Crystal	Space group	Case	Theory	Remark	Result
FePd₅	Cmmm	(010) face, 17.2 Å film	DFT-r2SCAN	doubtful: it includes the strain energy of another functional's geometry	surface formation energy 1.6 J/m2
TlIn4I5	Immm	(100) surface, 4.8 Å film	DFT-PBEsol	-	E_vac − E_CBM 2.7 eV